r2SCAN with HSE06's shift predicts that amorphous Ti63Nb37 oxide (remark: a learned potential made the glass) has a calculated optical gap E_opt from Tauc extrapolation of 4.02 eV and a n(633 nm) of 2.361. r2SCAN meta-GGA gives amorphous Hf30Zn27Sn25Ga18 oxide (remark: a learned potential made the glass) a static dielectric constant ε0 of 15.5. r2SCAN meta-GGA predicts that amorphous Si78B22 oxynitride with 54% N (remark: a learned potential made the glass) has a static dielectric constant ε0 of 5.56. r2SCAN+rVV10 gives 29Al2O3–41.3SiO2–29.7BaO glass (mol%) (remark: a learned potential made the glass) a mass per unit volume of 3.408 g/cc, a Young's modulus of 75.4 GPa, an average cation coordination number of 4.90, a bond length (mean) of 2.119 Å and a per-atom formation energy of -3.21 eV per atom. r2SCAN meta-GGA gives amorphous Hf61Si17Nb15Ta7 oxide (remark: a learned potential made the glass) a static dielectric constant ε0 of 16.2. HSE06 hybrid DFT gives 36Ta2O5–35Al2O3–29La2O3 glass (mol%) (remark: a learned potential made the glass) a calculated Eg (with band tails) of 5.26 eV. r2SCAN meta-GGA predicts that amorphous Sb25Ga14Te61 (remark: a learned potential made the glass) has a static dielectric constant ε0 of 31.1. r2SCAN with HSE06's shift gives amorphous Sb38Ge23Te39 (remark: a learned potential made the glass; this method failed a lab check: Tauc gap, between like materials) a calculated optical gap E_opt from Tauc extrapolation of 0.290 eV. r2SCAN+rVV10 gives Ge36Sb18Se46 glass (remark: a learned potential made the glass) a mass per unit volume of 5.030 g/cc, a Young's modulus of 30.3 GPa, a mean coordination number of 2.94, a bond length (mean) of 2.540 Å and a per-atom formation energy of -0.0972 eV per atom. r2SCAN with HSE06's shift predicts that 42.9Ta2O5–31.4HfO2–25.7TiO2 glass (mol%) (remark: a learned potential made the glass) has a calculated optical gap E_opt from Tauc extrapolation of 4.47 eV and a n(633 nm) of 2.129. r2SCAN meta-GGA predicts that amorphous Si oxynitride with 17% N (remark: a learned potential made the glass) has a ΔE_form of -2.523 eV per atom. r2SCAN+rVV10 predicts that amorphous Sb48Ge5Se47 (remark: a learned potential made the glass) has a mass per unit volume of 5.387 g/cc, a Young's modulus of 22.0 GPa, a mean coordination number of 2.73, a bond length (mean) of 2.690 Å and a per-atom formation energy of -0.110 eV per atom. r2SCAN meta-GGA predicts that amorphous Ni50Y50 (remark: a learned potential made the glass) has a mass per unit volume of 6.034 g/cc, a mean coordination number of 11.7, a bond length (mean) of 3.042 Å and a per-atom formation energy of -0.279 eV per atom. r2SCAN meta-GGA gives Si0.44Y0.28Mg0.2Ti0.08O0.9N0.506 glass (remark: a learned potential made the glass) a ΔE_form of -2.49 eV per atom. r2SCAN+rVV10 gives 55Ta2O5–45ZrO2 glass (mol%) (remark: a learned potential made the glass) a mass per unit volume of 7.084 g/cc, a Young's modulus of 94.0 GPa, an average cation coordination number of 5.84, a bond length (mean) of 2.014 Å and a per-atom formation energy of -3.18 eV per atom. r2SCAN with HSE06's shift gives amorphous Ti51La29Ge20 oxide (remark: a learned potential made the glass) a calculated optical gap E_opt from Tauc extrapolation of 4.38 eV and a n(633 nm) of 2.118.